DFT results

rev-vdW-DF2 run on monoclinic WMoTe4 in C2/m (remark: doubtful) finished: electron effective mass = 0.48 m_e
GGA-PBEsol run on rhombohedral SnGeSeTe in R3m, (11-20) surface plane, 8.4 Å thick film finished: electron affinity = 4.10 eV
LAK run on AlN in Fm-3m, (110) surface, 4.3 Å film (remark: doubtful: it includes the strain energy of another functional's geometry) finished: surface energy = 3.77 J/m2
HSE03 run on monoclinic Sc3Al2N5 in C2/m finished: calculated widest gap near the Fermi level = 1.324 eV, calculated gap between filled and empty levels = 1.324 eV
r2SCAN meta-GGA run on hexagonal SiGe in P-6m2, (0001) surface plane, H-terminated 12.9 Å slab finished: ionization potential = 4.49 eV
PBE+D3(BJ) run on hexagonal MoSSe in P63mc, 2D slab, 1 monolayer finished: hole mass (harmonic mean over directions) = 0.671 m_e
SevenNet-0 (machine-learned potential) run on HfTiTe4, neutral vacancy on the Hf sublattice in a sheet, 36-atom supercell, elemental reference states finished: formation energy = 2.94 eV
PW91 run on GaAl2As2Sb in Imm2 finished: calculated band gap = 1.16 eV